## methylated amorphous SiO₂ as a model for SiOCH, with 2.8 Si–CH₃ nm⁻² and 1.4 OH nm⁻², benzaldehyde adsorbed, 1.45 nm² periodic slab model
transition-state theory on HSE06-D3(BJ)//r2SCAN+rVV10 results
remark: not checked against measurements; a lower, reacted state exists; one patch of a glass that a learned potential made; the slab may have a lower form
Arrhenius Ea for molecular desorption at 250 °C: 0.80 eV
decadic logarithm of the molecular desorption rate constant in s⁻¹ at 150 °C: 8.0
decadic logarithm of the molecular desorption rate constant in s⁻¹ at 250 °C: 9.9
decadic logarithm of the molecular desorption rate constant in s⁻¹ at 350 °C: 11.1
decadic logarithm of the molecular desorption rate constant in s⁻¹ at 450 °C: 11.9